α-cristobalite SiO2(101) with 4.9 F per nm², ligand transfer F* + TiBr4 → Br* + TiFBr3, which hands Br to a top Si atom (originally bonded to 3 O and 1 F), 1.63 nm² cell / r2SCAN+rVV10 / Br-Si distance at the transition state (a bond that the reaction forms): 2.32 Å / Ti-F distance at the transition state (a bond that the reaction forms): 1.90 Å / Ti-Br distance at the transition state (a bond that the reaction breaks): 2.73 Å / F-Si distance at the transition state (a bond that the reaction breaks): 2.02 Å / lower bound on the transition state's imaginary frequency: 52 cm-1